1. the reaction CH3OH* → CH3* + OH* on Ir(111) precovered with 2.9 CH2CHCH2 per nm², 1.03 nm² cell: RPBE//rev-vdW-DF2 (remark: not checked against measurements) reaction energy (each species adsorbed separately) 0.49 eV
2. exchange reaction NiCl<sub>2</sub>(g) + SiH<sub>2</sub>I<sub>2</sub>(g) → NiClI(g) + SiH<sub>2</sub>ClI(g): r2SCAN-D4//ωB97X-D3(BJ) (remark: not checked against measurements) activation enthalpy at 298 K (from separated reactants, triplet path) 0.5 kJ/mol
3. BAs (F-43m, No. 216), Zr on B's site at the coherent twin boundary on (111), rotation twin, q = +1: HSE06 on r2SCAN geometries (VASP) (remark: not checked against measurements; uncertain by about 0.005 eV from the potential step across the fault) segregation energy (on the site nearest the fault plane, negative if bound, from the side of the polar fault on which the guest's energy is lower) 0.215 eV, segregation energy (on the lowest site near the fault, negative if bound, from the side of the polar fault on which the guest's energy is lower) -0.075 eV
4. monoclinic ZrO<sub>2</sub> (P2<sub>1</sub>/c, No. 14), pair made of Ga replacing Zr and Cl replacing O (Ga<sub>Zr</sub>–Cl<sub>O</sub>), charge +1, spin 1/2, on the O site with 3 Zr at a mean 2.09 Å, about C1 symmetry, nucleus: Ga with 4 O at 1.89 to 2.07 Å and 1 Cl at 2.34 Å, part of the defect, 2.57 Å from the atom with the most spin: PBEsol on HSE06 geometries (remark: this charge is never the stable one; the isotropic part lacks core polarization) isotropic ⁶⁹Ga hyperfine coupling a -16.6 MHz, axial ⁶⁹Ga hyperfine coupling b (A∥ = a + 2b) 0.86 MHz
5. gaseous S(OEt)2, name: diethoxosulfur: ωB97M-V//ωB97X-D3(BJ) S 3p share of the extra electron's orbital in the relaxed anion 59 %, O 2p share of the extra electron's orbital in the relaxed anion 32 %, root-mean-square radius of the extra electron's orbital in the relaxed anion 1.7 Å
6. α-Al<sub>2</sub>O<sub>3</sub>, pair made of H in an interstitial position and Zn replacing Al (H<sub>i</sub>–Zn<sub>Al</sub>), charge +2, spin 1, about C1 symmetry, nucleus: O with 3 Al at 1.88 to 2.00 Å, 2.72 Å from the atom with the most spin: DD-PBE0 on HSE06 geometries isotropic ¹⁷O hyperfine coupling a -29.4 MHz, axial ¹⁷O hyperfine coupling b (A∥ = a + 2b) -62.2 MHz, quadrupole coupling eQVzz/h of ¹⁷O -13.1 MHz, net spin on the atom (in its Voronoi cell) 0.806 electrons
7. GaN, pair made of P replacing N and Mn replacing Ga (P<sub>N</sub>–Mn<sub>Ga</sub>), charge 0, spin 2, about C3v symmetry, nucleus: Ga with 4 N at 1.94 to 2.01 Å, 4.65 Å from the atom with the most spin: hybrid DFT (HSE06) quadrupole coupling eQVzz/h of ⁶⁹Ga 12.3 MHz, field-gradient asymmetry η 0.00, net spin on the atom (in its Voronoi cell) 0.002 electrons, net s spin on the atom (in its PAW sphere) 0.001 electrons, net p spin on the atom (in its PAW sphere) 0.001 electrons
8. amorphous SiOₓ with x = 1.75 (modelled as Si40O70), one triplet O2 molecule, at one cell's lowest site, centred 3.24 Å from the nearest atom of the undisturbed glass, closest contact O to O 3.17 Å, at rest: r2SCAN+rVV10 (remark: the glass is a bond-switching model; the search can miss sites where the gas takes an electron or reacts) harmonic wavenumber of the guest with the glass held still (highest mode) 1640 cm-1, harmonic wavenumber of the guest with the glass held still (2nd highest mode) 70 cm-1, harmonic wavenumber of the guest with the glass held still (3rd highest mode) 60 cm-1, harmonic wavenumber of the guest with the glass held still (4th highest mode) 50 cm-1, harmonic wavenumber of the guest with the glass held still (5th highest mode) 30 cm-1
9. silicon dangling bond back-bonded to three oxygen atoms near the interface of SiO<sub>2</sub> with Si(001), 3.1 Å into the amorphous SiO2 from interface 1, total charge 0, reaction: Si-H + H2O → Si-OH + H2: RPBE + transition-state theory with a kT/h prefactor (remark: one path at one site in one model; not checked against measurements) log10 of the zero-point-corrected forward rate per second (at 125 °C) -8.1, log10 of the zero-point-corrected forward rate per second (at 400 °C) 0.7, log10 of the zero-point-corrected reverse rate per second (at 125 °C) -16.4, log10 of the zero-point-corrected reverse rate per second (at 400 °C) -4.2
10. SiH<sub>3</sub>SiH<sub>2</sub> adsorbed on the Mo(110) surface with 2.3 preadsorbed Cp ligands per nm², surface cell area 1.75 nm²: r2SCAN+rVV10//rev-vdW-DF2 (remark: the same calculation in rev-vdW-DF2 missed its lab check on clean surfaces; an adsorbate has partly split; an adsorbed state may be short-lived) formation energy (against SiH4(g) and H2(g)) -4.05 eV
11. amorphous ternary oxide containing indium and zinc in a mole ratio of 1 to 2, O atom (neighbours Zn at 1.96 Å (which has 4 O), Zn at 2.00 Å (4 O), Zn at 2.04 Å (4 O), In at 2.30 Å (6 O)), quenched structure 2, no defects, broadening of 1 eV, energy axis shifted so the ZnO peak matches experiment: LAK with a full core hole on r2SCAN geometries (remark: not checked against measurements; a learned potential made the glass) peak cross-section of the O K-edge absorption (1st of 3 peaks) 1.08 Mb, peak cross-section of the O K-edge absorption (2nd of 3 peaks) 0.97 Mb, peak cross-section of the O K-edge absorption (3rd of 3 peaks) 0.38 Mb
12. 3C-SiC (F-43m), Al on Si's site next to C on Si's site, 3C polytype, charge 0, spin 1/2, about Cs symmetry, nucleus: Si with 4 C at 1.86 to 1.94 Å, 1.94 Å from the atom with the most spin, mean of 2 alike: PBEsol on HSE06 geometries (remark: the isotropic part lacks core polarization) isotropic ²⁹Si hyperfine coupling a 12.8 MHz, axial ²⁹Si hyperfine coupling b (A∥ = a + 2b) -1.00 MHz